Simulation summary

Compound; Symmetry; System; Theory; Remark; Result
FeOCl + Cl⁻ channel of DEA to gaseous FeOCl₂; -; -; r²SCAN-D4//ωB97X-D3(BJ); "not checked against measurements; the double hybrid and the other functionals disagree; a ground state's spin is unsure"; thermodynamic threshold energy at 0 K -0.67 eV
He + N system (two neutral atoms in free space); -; lowest electronic state found, unrestricted calculation; scalar-relativistic r²SCAN; -; "spin-squared expectation value ⟨S²⟩ at 0.25 Å 0.75; spin-squared expectation value ⟨S²⟩ at 0.3 Å 0.75; spin-squared expectation value ⟨S²⟩ at 0.35 Å 0.75; spin-squared expectation value ⟨S²⟩ at 0.4 Å 0.75; spin-squared expectation value ⟨S²⟩ at 0.45 Å 0.75; spin-squared expectation value ⟨S²⟩ at 0.5 Å 0.75"
amorphous In-Zn-O with In:Zn = 1:1; -; 36 Zn atoms, melt-quench model no. 2, without defects; r²SCAN; "such values missed their lab check; a learned potential made the glass"; "mean absolute ⁶⁷Zn quadrupolar coupling constant C_Q over all sites 19.9 MHz; ⟨abs(C_Q)⟩ of ⁶⁷Zn over the 30 sites with 4 Zn–O bonds each 20.5 MHz; ⟨abs(C_Q)⟩ of ⁶⁷Zn over the 6 sites with 5 Zn–O bonds each 17.2 MHz"
monoclinic InGaZnO₄ (indium gallium zinc oxide); P2/m; indium-site vacancy, cations ordered, energetically most favourable configuration at each charge; r²SCAN; "a doubtful state; not checked against measurements"; relaxation volume in charge state 0 4.7 Å3
the gas-phase dissociation WO2(OMe)⁻ → WO(OMe)⁻ + O; -; -; ωB97M-V//ωB97X-D3(BJ); "not checked against measurements; a ground state's spin is unsure"; energy change on dissociation at 0 K 7.72 eV
dissociative electron capture by gaseous MoH₂F₄ to give MoHF₄⁻ and atomic hydrogen; -; -; ωB97M-V//ωB97X-D3(BJ); not checked against measurements; thermodynamic threshold energy at 0 K -1.72 eV
rutile TiO2 with 2 Al for Ti and 1 O vacancy in 16 formula units; -; lowest arrangement found, (110) film at -2% biaxial strain, space group Fmm2; PBEsol; "not checked against measurements; the rutile cell can't hold a distortion that may lower it; for one orientation of the dopants"; "strain energy E_strain relative to the zero-stress cell 38.5 meV per formula unit; mean of the two in-plane principal stresses (tension taken as positive) -10.2 GPa"
cubic Dy₂O₃; -; substitutional tantalum impurity at the dysprosium site, Wyckoff position 24d, coordinated by 6 O at an average distance of 2.28 Å; HSE06; -; "minimum Ta–O interatomic distance in charge state -1 1.95 Å; displacement of Ta from the lattice site in charge state -1 0.60 Å"
Be-doped m-ZrO₂ (P21/c), 9.38 cat% Be, with 4.69% compensating O vacancies; -; fully relaxed, single Zr₂₉Be₃O₆₁ SQS; r²SCAN+rVV10; not checked against measurements; calculated band gap (counting any defect levels) 3.9 eV
NO* → N* + O* on Co/Si-terminated CoSi₂(110); -; -; RPBE//rev-vdW-DF2; not checked against measurements; reaction energy with each species adsorbed separately -2.36 eV
(101̄4)-oriented CoCl₂ surface; -; reaction Co* + CO(g) → Co(CO)* at a top Co atom (originally bonded to 5 Cl), lateral cell area of 1.49 nm²; ωB97M-V//r²SCAN+rVV10; "not checked against measurements; another spin state is close in energy"; reaction energy ΔE for taking up the ligand -0.30 eV
fluorinated (0001) face of wurtzite-structure ZnO bearing 5.6 fluorine bridges per square nanometer, plus 2 fluorine atoms in place of each of 3.7 oxygen atoms per square nanometer; -; reaction O(surface) + F2(g) → 2 F(surface) + 1/2 O2(g), lateral cell area of 1.08 nm²; rev-vdW-DF2//r²SCAN+rVV10; "not checked against measurements; the polar slab has an unscreened field"; mean energy change of the reaction on going from zero to this coverage -4.45 eV